- thallium zinc manganese fluoride (Tl₂ZnMnF₆) [Fm3̄m]: r2SCAN+U occupation n_3d per Mn atom 5.1, band center ε_3d − E_VBM of occupied Mn states -1.91 eV, occupation n_2p per F atom 5.7, band center ε_2p − E_VBM of occupied F states -4.12 eV
- manganese ruthenium germanide (MnRuGe) [P6̄2m]: DFT-r2SCAN occupation n_3d per Mn atom 5.6, occupied Mn 3d band centre relative to E_F -2.96 eV, occupation n_4d per Ru atom 7.6, occupied Ru 4d band centre relative to E_F -2.52 eV, occupation n_4s per Ge atom 1.4, occupied Ge 4s band centre relative to E_F -9.75 eV